PBE+D3(BJ) predicts that a free-standing 2D crystal of CuGaBr4 in No. 10 (layer count 3) has a cleavage energy of 0.3 J/m².
PBE+D3(BJ) gives a free-standing 2D crystal of Sb2Se2Te in No. 160 (layer count 2) a cleavage energy of 0.5 J/m².
PBE+D3(BJ) predicts that a free-standing 2D crystal of orthorhombic chromium diiodide (1 monolayer) has a cleavage energy of 0.3 J/m².
r2SCAN+D3(BJ)+SOC predicts that a free-standing 2D crystal of W2NbS4Se2 in No. 8 (layer count 2) (remark: doubtful: it includes the strain energy of another functional's geometry) has a cleavage energy of 0.5 J/m².
PET-MAD-S 1.6+D3(BJ) (machine-learned potential) predicts that a free-standing 2D crystal of ordered InSe0.5S0.5 in No. 160 (layer count 2) has a cleavage energy of 0.3 J/m².
optB88-vdW gives a free-standing 2D crystal of alpha-titanium(III) chloride (layer count 2) a cleavage energy of 0.4 J/m².
PET-MAD-S 1.6+D3(BJ) (machine-learned potential) predicts that a free-standing 2D crystal of gallium(II) telluride in No. 160 (layer count 3) has a cleavage energy of 0.3 J/m².
PBE+D3(BJ) predicts that a free-standing 2D crystal of BeSiCTe in No. 160 (layer count 2) has a cleavage energy of 0.6 J/m².